## reactant complex of the gas-phase reaction Hf(CH3O)(MeCp)2(CH3) + B(OH)(OSiH3)2 → Hf(OB(OSiH3)2)(CH3O)(MeCp)(CH3) + MeCpH, singlet; second reactant: a molecular model of boron's hydroxyl; surface modeled: silica; MeCpH: 1-methylcyclopentadiene
ωB97X-D3(BJ) results
Hf-C distance (bond that the reaction breaks): 2.49 Å
Hf-C Mayer bond order (bond that the reaction breaks): 1.75
H-O distance (bond that the reaction breaks): 0.96 Å
H-O Mayer bond order (bond that the reaction breaks): 0.89
Hf-O distance (bond that the reaction forms): 2.24 Å
Hf-O Mayer bond order (bond that the reaction forms): 0.38

## amorphous Ga-Zn oxide (Ga:Zn = 5:1), Ga atom (neighbours O at 1.80, 1.82, 1.84 and 1.88 Å; nearest metal Ga at 3.01 Å; 4.89 Å from the defect) at an O vacancy (charge +1; the missing O was bonded to 3 Ga; nearest metals Ga at 1.8 Å, Ga at 2.1 Å, Ga at 2.6 Å, Ga at 3.1 Å and Ga at 3.1 Å)
HSE06 on r2SCAN geometries results
remark: not checked against measurements; a learned potential made the glass; this method's Ga and In couplings were 30 to 70% too small in two measured radicals; the isotropic part lacks core polarization; this form is never the stable one in HSE06
isotropic ⁶⁹Ga hyperfine coupling: 22.1 MHz
principal ⁶⁹Ga hyperfine value (smallest in size): 20.8 MHz
principal ⁶⁹Ga hyperfine value (middle in size): 21.3 MHz
principal ⁶⁹Ga hyperfine value (largest in size): 24.3 MHz